Computed values

When Co3 Fe4 Mn1 (space group Cmm2, No. 35) is calculated with MACE-MPA-0 (machine-learned potential), the ΔH_f is 0.0 eV per atom.
When Nb1 Si4 Ti1 (space group Amm2, No. 38) is calculated with LAK (remark: doubtful: it includes the strain energy of another functional's geometry), the ΔH_f is -0.4 eV per atom.
When O6 Sc2 Sr1 Ti1 (space group R32, No. 155) is calculated with LAK (remark: doubtful: it includes the strain energy of another functional's geometry), the ΔH_f is -3.4 eV per atom.
We ran PBE+U on La5 Mn1 O16 Os3 (space group P-1, No. 2) and found that its ΔH_f is -2.8 eV per atom.
When Co1 Cs2 O6 Se2 (space group C2/m, No. 12) is calculated with PBE+U, the ΔH_f is -1.6 eV per atom.
When B1 In1 P2 (space group P-4m2, No. 115) is calculated with DFT (r2SCAN) (remark: doubtful: it includes the strain energy of another functional's geometry), the ΔH_f is 0.0 eV per atom.
When ordered Ge0.5Si0.5C (space group P3m1, No. 156) (P3m1 configuration, 38% heteroatomic pairs) is calculated with AM05 (remark: doubtful: it includes the strain energy of another functional's geometry), the ΔH_f is 0.1 eV per atom.
We ran PET-OMat-S+D3(BJ) (machine-learned potential) on ordered InSe0.5S0.5 (space group P3m1, No. 156) (P3m1 configuration, 17% heteroatomic pairs) and found that its ΔH_f is -0.5 eV per atom.
When ordered HgS0.8Se0.2 (space group R3m, No. 160) is calculated with PET-MAD-S 1.6 (machine-learned potential), the ΔH_f is -0.2 eV per atom.
We ran rSCAN on Ag2 La1 Li1 (space group P4/mmm, No. 123) and found that its ΔH_f is -0.1 eV per atom.
When Bi2 Ge1 Se1 Te3 (space group Imm2, No. 44) is calculated with PET-OMat-S (machine-learned potential), the ΔH_f is -0.1 eV per atom.
We ran DFT (r2SCAN) on Ge1 Mg2 O2 S2 (space group Cm, No. 8) (remark: doubtful: it includes the strain energy of another functional's geometry) and found that its ΔH_f is -1.7 eV per atom.